DFT results

When a (001)-oriented surface of Ga2GeO5 (space group Cmcm) (film 14.4 angstroms in thickness) is calculated with hybrid DFT (HSE06), the mean distance to the nearest neighbour is 1.854 Å, the distance between the film's outermost nuclei is 12.53 Å and the shortest distance between two atoms is 1.760 Å.
When a (110)-oriented surface of intermetallic Pt5NiCu4 (space group P4/mmm) (film 7.7 angstroms in thickness) is calculated with DFT-PBEsol, the mean distance to the nearest neighbour is 2.578 Å, the distance between the film's outermost nuclei is 5.726 Å and the shortest distance between two atoms is 2.526 Å.
When a (110)-oriented surface of FeF2 (iron(II) fluoride) (space group C2/m) (film 3.7 angstroms in thickness) is calculated with DFT-PBEsol (remark: not the ground state), the mean distance to the nearest neighbour is 1.883 Å, the distance between the film's outermost nuclei is 3.321 Å and the shortest distance between two atoms is 1.867 Å.
We ran DFT (r2SCAN) on a (10-10)-oriented surface of Al2Ga3SbN3As3 (space group P31m) (film 5.1 angstroms in thickness) and found that its mean distance to the nearest neighbour is 2.078 Å, its distance between the film's outermost nuclei is 4.782 Å and its shortest distance between two atoms is 1.809 Å.
We ran DFT-PBEsol on a (100)-oriented surface of iron thallium sulfide (Fe2TlS2) (space group I4/mmm) (film 3.6 angstroms in thickness) and found that its mean distance to the nearest neighbour is 2.271 Å, its distance between the film's outermost nuclei is 2.663 Å and its shortest distance between two atoms is 2.099 Å.
We ran r2SCAN+D3(BJ) on a sheet of In2Ga4Te3Se3 (space group Cm) (2 layers) and found that its mean distance to the nearest neighbour is 2.551 Å, its height between the outermost atoms is 13.00 Å and its mean spacing of the layers is 7.530 Å.
When a (11-20)-oriented surface of intermetallic HfZrPd4In2 (space group P-6m2) (film 11.2 angstroms in thickness) is calculated with DFT (r2SCAN), the mean distance to the nearest neighbour is 2.704 Å, the distance between the film's outermost nuclei is 9.469 Å and the shortest distance between two atoms is 2.635 Å.
We ran DFT (r2SCAN) on a (001)-oriented surface of intermetallic Ta2Cr (space group I4/mmm) (film 14.5 angstroms in thickness) and found that its mean distance to the nearest neighbour is 2.641 Å, its distance between the film's outermost nuclei is 12.57 Å and its shortest distance between two atoms is 2.592 Å.
We ran hybrid DFT (HSE06) on a (010)-oriented surface of TlSrO2Br (space group P2_1/m) (film 6.5 angstroms in thickness) and found that its mean distance to the nearest neighbour is 2.279 Å, its distance between the film's outermost nuclei is 4.709 Å and its shortest distance between two atoms is 1.976 Å.
When a thin film exposing the (100) face of BaCuSF (barium copper sulfur fluoride) (approx. thickness 8 Å, Br instead of the outermost F) is calculated with DFT-PBEsol, the mean distance to the nearest neighbour is 2.482 Å, the height between the outermost atoms is 8.459 Å and the distance from a replaced site to the nearest atom of the rest of the film is 3.095 Å.
When a thin film exposing the (010) face of Cu3GeO4 (~11 Å thick, indexed on the ordered crystal's axes, outermost O replaced by Se) is calculated with DFT-PBEsol, the mean distance to the nearest neighbour is 1.903 Å, the height between the outermost atoms is 11.05 Å and the distance from a replaced site to the nearest atom of the rest of the film is 2.271 Å.
When the (010) surface of HfZr4CN4 (space group Imm2) (9.1 Å film) is calculated with DFT (r2SCAN), the mean distance to the nearest neighbour is 2.192 Å, the distance between the film's outermost nuclei is 7.051 Å and the shortest distance between two atoms is 2.069 Å.
When a (100)-oriented surface of ordered In0.2Ga0.8Sb (space group I-4) (film 9.8 angstroms in thickness) is calculated with hybrid DFT (HSE06), the mean distance to the nearest neighbour is 2.722 Å, the distance between the film's outermost nuclei is 8.797 Å and the shortest distance between two atoms is 2.633 Å.
When a (010)-oriented surface of intermetallic MgSc6Cu5 (space group Cmmm) (film 13.8 angstroms in thickness) is calculated with DFT (r2SCAN), the mean distance to the nearest neighbour is 2.705 Å, the distance between the film's outermost nuclei is 11.90 Å and the shortest distance between two atoms is 2.657 Å.
We ran DFT (r2SCAN) on a (110)-oriented surface of intermetallic V3Mo (space group Fm-3m) (film 6.4 angstroms in thickness) and found that its mean distance to the nearest neighbour is 2.566 Å, its distance between the film's outermost nuclei is 4.239 Å and its shortest distance between two atoms is 2.539 Å.
When a (100)-oriented surface of Al3AsSb2 (space group I-4m2) (film 8.5 angstroms in thickness) is calculated with hybrid DFT (HSE06), the mean distance to the nearest neighbour is 2.551 Å, the distance between the film's outermost nuclei is 7.006 Å and the shortest distance between two atoms is 2.434 Å.
We ran DFT-PBEsol on a (001)-oriented surface of PuSi (plutonium monosilicide) (space group Pnma) (film 11.2 angstroms in thickness) and found that its mean distance to the nearest neighbour is 2.658 Å, its distance between the film's outermost nuclei is 9.615 Å and its shortest distance between two atoms is 2.393 Å.
When a (100)-oriented surface of intermetallic IrCo7Ni2 (space group C2/m) (film 18.7 angstroms in thickness) is calculated with DFT-PBEsol, the mean distance to the nearest neighbour is 2.418 Å, the distance between the film's outermost nuclei is 17.31 Å and the shortest distance between two atoms is 2.369 Å.
We ran DFT (r2SCAN) on the (101) surface of MoPt (space group P4/mmm) (9.0 Å film) and found that its mean distance to the nearest neighbour is 2.640 Å, its distance between the film's outermost nuclei is 6.772 Å and its shortest distance between two atoms is 2.587 Å.
We ran DFT (r2SCAN) on a (001)-oriented surface of intermetallic Ca6Zn5Sn (space group Immm) (film 7.7 angstroms in thickness) and found that its mean distance to the nearest neighbour is 3.124 Å, its distance between the film's outermost nuclei is 5.337 Å and its shortest distance between two atoms is 3.033 Å.
When a (110)-oriented surface of intermetallic RbNa2Bi (space group Fm-3m) (film 16.9 angstroms in thickness) is calculated with hybrid DFT (HSE06), the mean distance to the nearest neighbour is 3.316 Å, the distance between the film's outermost nuclei is 17.68 Å and the shortest distance between two atoms is 3.155 Å.
When a thin film exposing the (010) face of intermetallic WPt3Ni (~14 Å thick, indexed on the ordered crystal's axes, outermost Pt replaced by Pd) is calculated with DFT-PBEsol, the mean distance to the nearest neighbour is 2.634 Å, the height between the outermost atoms is 12.13 Å and the distance from a replaced site to the nearest atom of the rest of the film is 2.626 Å.
We ran DFT (r2SCAN) on a (11-20)-oriented surface of AuTi4C2As (space group P-6m2) (film 7.7 angstroms in thickness) and found that its mean distance to the nearest neighbour is 2.215 Å, its distance between the film's outermost nuclei is 7.042 Å and its shortest distance between two atoms is 2.015 Å.
When a (010)-oriented surface of scandium gallium nitride (Sc5GaN6) (space group C2/m) (film 9.4 angstroms in thickness) is calculated with DFT (r2SCAN), the mean distance to the nearest neighbour is 2.078 Å, the distance between the film's outermost nuclei is 7.750 Å and the shortest distance between two atoms is 1.968 Å.
When a (100)-oriented surface of intermetallic Au5Ag2Al (space group Pbam) (film 14.0 angstroms in thickness) is calculated with DFT-PBEsol, the mean distance to the nearest neighbour is 2.674 Å, the distance between the film's outermost nuclei is 13.17 Å and the shortest distance between two atoms is 2.579 Å.
We ran hybrid DFT (HSE06) on a (010)-oriented surface of Li3SbO4 (lithium orthoantimonate) (space group P2/c) (film 12.2 angstroms in thickness) and found that its mean distance to the nearest neighbour is 1.960 Å, its distance between the film's outermost nuclei is 10.98 Å and its shortest distance between two atoms is 1.861 Å.
When a (001)-oriented surface of α-cesium perrhenate (film 7.3 angstroms in thickness) is calculated with DFT (r2SCAN), the mean distance to the nearest neighbour is 1.959 Å, the distance between the film's outermost nuclei is 5.509 Å and the shortest distance between two atoms is 1.738 Å.
When a (100)-oriented surface of Zn3Mg2SSe4 (space group Imm2) (film 8.0 angstroms in thickness) is calculated with hybrid DFT (HSE06), the mean distance to the nearest neighbour is 2.415 Å, the distance between the film's outermost nuclei is 6.630 Å and the shortest distance between two atoms is 2.296 Å.
When a (100)-oriented surface of ordered Sn0.5Ge3.5C (space group I-4m2) (film 5.6 angstroms in thickness) is calculated with DFT-PBEsol, the mean distance to the nearest neighbour is 2.225 Å and the shortest distance between two atoms is 1.917 Å.
When a thin film exposing the (110) face of intermetallic V2Ga (approx. thickness 11 Å, Sn instead of the outermost Ga) is calculated with DFT-PBEsol, the mean distance to the nearest neighbour is 2.502 Å, the height between the outermost atoms is 9.963 Å and the distance from a replaced site to the nearest atom of the rest of the film is 2.730 Å.
When a (001)-oriented surface of cobalt nickel silicide (CoNiSi) (space group Pnma) (film 3.5 angstroms in thickness) is calculated with DFT-PBEsol, the mean distance to the nearest neighbour is 2.277 Å, the distance between the film's outermost nuclei is 2.475 Å and the shortest distance between two atoms is 2.213 Å.
When the (001) surface of YPd4Sb2 (space group P42/mnm) (6.5 Å film) is calculated with DFT (r2SCAN), the mean distance to the nearest neighbour is 2.701 Å, the distance between the film's outermost nuclei is 4.491 Å and the shortest distance between two atoms is 2.582 Å.